Simulation summary

crystal; symmetry; method; electron band mass [m₀]
Ca2PbNpO6; R3; DFT (r2SCAN); 44.00
Cs2CuCdBr6; I4/mmm; r2SCAN+rVV10; 3.00
monoclinic potassium hexachlorostannate(IV); -; r2SCAN+rVV10; 0.72
Fr₂NaMoBr₆; Fm3̄m, cubic; r2SCAN+U+rVV10; 0.84
Zr₂CoRhBi₂; Pm, monoclinic; DFT (r2SCAN); 1.60
Cs2VO4H; Cmc21; DFT (r2SCAN); 3.60
Ca₆PoSe₅; C2/m, monoclinic; r2SCAN+rVV10; 0.40
La₄PdO₇; C2/m, monoclinic; DFT (r2SCAN); 0.52
calcium selenide (CaSe); P6₃/mmc, hexagonal; r2SCAN+rVV10; 0.49
RbAc(HF₂)₂F₂; C2/c, monoclinic; DFT (r2SCAN); 0.50
Ru(NH₃)₂(NO)Cl₃; P2₁/c, monoclinic; r2SCAN+rVV10; 8.20
SrSi(BO₃)₂; R3̄, rhombohedral; DFT (r2SCAN); 1.80
Ba₂SrAl₂As₄; C2/m, monoclinic; r2SCAN+rVV10; 0.33
NaCuAl₂Se₄; I4̄2m, tetragonal; DFT (r2SCAN); 0.22
LiTlNpS3; Cmcm; DFT (r2SCAN); 3.40
CsAsF6; R-3; DFT (r2SCAN); 0.92
GdDyZn₂As₂O₂; P4mm, tetragonal; DFT (r2SCAN); 0.40
double perovskite Cs₂NaErBr₆; -; r2SCAN+rVV10; 1.50
Al₅P₃Se₃; Pmm2, orthorhombic; DFT (r2SCAN); 0.41
AlSeBr7; Pc; r2SCAN+rVV10; 2.40
K₃Ba₂NpO₆; C2/m, monoclinic; DFT (r2SCAN); 11.00
CsTlMo₂O₈; P3̄m1, trigonal; DFT (r2SCAN); 8.80
Li₃Ho₂YTe₆; C2/m, monoclinic; r2SCAN+rVV10; 0.40
RbLuMnS3; Cmcm; r2SCAN+rVV10; 2.90